compound & symmetry & functional & result \\
\hline
Ga5N2As3 & R3m & DFT (r2SCAN) & density ρ 5.570 g cm⁻³; average distance from each atom to its closest neighbor 2.168 Å; unit cell dimension a 3.696 Å; c 45.48 Å; average distance from the As site to its 4 nearest neighbors 2.371 Å \\
MgGe$_4$Se$_5$ & C2/m, No. 12 & hybrid DFT (HSE06) & density ρ 5.344 g cm⁻³; average distance from each atom to its closest neighbor 2.732 Å; unit cell dimension a 13.15 Å; unit-cell edge length b 3.968 Å; c 9.708 Å; β (conventional cell) 119.4 ° \\
Mg$_2$Cu$_3$Zn$_3$ & Amm2, No. 38 & DFT (r2SCAN) & density ρ 6.331 g cm⁻³; average distance from each atom to its closest neighbor 2.575 Å; unit cell dimension a 2.756 Å; unit-cell edge length b 11.94 Å; c 6.943 Å; average distance from the Cu site to its 12 nearest neighbors 2.698 Å \\
Rb$_3$CO$_3$F & P6$_3$/m, No. 176 & hybrid DFT (HSE06) & density ρ 3.591 g cm⁻³; average distance from each atom to its closest neighbor 2.007 Å; unit cell dimension a 7.648 Å; c 6.123 Å; average distance d$_{avg}$ from Rb to the 8 nearest atoms 3.021 Å \\